In5MnPt6 [Immm] by HSE12 => electronic DOS in a window of about ±0.4 eV centered on the Fermi energy 0.264 states/eV per atom, spin polarization P close to the Fermi level 0.08 %, max. atomic spin moment ms 4.567 μB
Mg3AuAg2 [P4/mmm] by SevenNet-0 (machine-learned potential) => G_Hill 13.15 GPa, E_Hill 37.08 GPa, second-order elastic constant C11 73.06 GPa, second-order elastic constant C12 68.31 GPa, second-order elastic constant C13 65.26 GPa, second-order elastic constant C33 73.21 GPa